Simulation summary

Calculations on TlMn₂AsTe (I4mm) with r2SCAN+rVV10 yield a formation energy per atom of -0.4 eV atom⁻¹.
With PBE, we obtain for Co₅Li (C2/m) a maximum on-site magnetic moment of 1.80 Bohr magnetons, a μ_0M of 1.49 T, a magnitude of the spin polarisation P at the Fermi energy of 70 % and an energy change from FM to the most stable non-FM ordering of 132 meV per magnetic atom.